Computed values

Task: estimate the HISS result for N on O's site near the interface of amorphous Al2O3 on amorphous InGaZnO4 (0.6 Å into the amorphous InGaZnO4 from interface 2, at a site bonded to 1 Al + 1 Ga + 1 In) (remark: one site in one model; includes a wider rearrangement of the stack; not converged with the cell's size; an unsure charge correction; its depth differs with its charge; the same calculation in HSE06 missed its lab check).
Answer: effective correlation energy U (charge +4) 0.63 eV and effective correlation energy U (charge +3) -0.77 eV

Task: estimate the TASK result for O interstitial near the Si(001) interface with HfO2 (0.6 Å into the Si from interface 2, the lower (001) face of Si against HfO2, bonded to 2 Si at charge 0, bonded to 1 Hf + 1 Si at charge -2) (remark: one site in one model; includes a wider rearrangement of the stack; its rebonding leaves an atom further out short of a bond; the defect moves or rebonds away from this site; its depth differs with its charge; the same calculation in HSE06 missed its lab check).
Answer: effective correlation energy U (charge -1) -1.01 eV

Task: estimate the HISS result for extra O atom at an interstitial site near the amorphous Al2O3/amorphous SiO2 interface (depth 0.5 Å in amorphous Al2O3 measured from interface 2, bonds to 1 O and 1 Si in the +1 charge state and to 1 Al and 1 Si in the -2 state) (remark: one site in one model; the defect moves or rebonds away from this site; the same calculation in HSE06 missed its lab check).
Answer: effective correlation energy U (charge -1) 0.10 eV

Task: estimate the HSE result for Co on Si's site near the interface of pseudomorphic Si0.75Ge0.25 on Si(001) (2.1 Å into the Si0.75Ge0.25 from interface 1, at a site bonded to 4 Si) (remark: one site in one model; a lower electronic state wasn't relaxed; not converged with the cell's size).
Answer: effective correlation energy U (charge 0) 0.55 eV